According to DFT-PBEsol, SeV (P6_3/mmc) (uniaxially strained by +0.8% along [1-100]) (remark: not the ground state) has a density of electronic states g(E) within roughly 0.2 eV on either side of the Fermi level of 0.954 states/eV per atom, a mean magnitude of the group velocity on the Fermi surface of 2.234 10⁵ m/s, a spin polarisation in the vicinity of the Fermi level of 44.53 %, a maximum spin magnetic moment on a single atom of 1.733 μ_B, a ΔE vs. the undeformed cell of 0.130 meV atom⁻¹ and a uniaxial normal stress (compression negative) of 0.527 GPa.